Calculated properties

crystal	space group	case	functional	remark	result
Co3NiSi8	Cmmm	+2% uniaxial strain along [010]	PBEsol	-	electronic DOS in a window of about ±0.4 eV centered on the Fermi energy 0.261 states/eV per atom; strain-induced change in total energy 2.030 meV per atom; applied uniaxial stress (σ > 0 for tension) 2.720 GPa
orthorhombic MoW3Ta2N6	Amm2	+3% uniaxial strain along [010]	PBE	-	electronic DOS in a window of about ±0.4 eV centered on the Fermi energy 0.474 states/eV per atom; strain-induced change in total energy 15.02 meV per atom; applied uniaxial stress (σ > 0 for tension) 14.98 GPa
Ta4CoNi3Si4	Pm	-	PBEsol	doubtful: the average over energy may be far from the value at the Fermi level itself, and can even change the other way	electronic DOS in a window of about ±0.4 eV centered on the Fermi energy 0.588 states/eV per atom
tetragonal CrZr10Sb5	I422	-1% uniaxial strain along [110]	PBEsol	-	electronic DOS in a window of about ±0.4 eV centered on the Fermi energy 0.839 states/eV per atom; strain-induced change in total energy 1.394 meV per atom; applied uniaxial stress (σ > 0 for tension) -2.082 GPa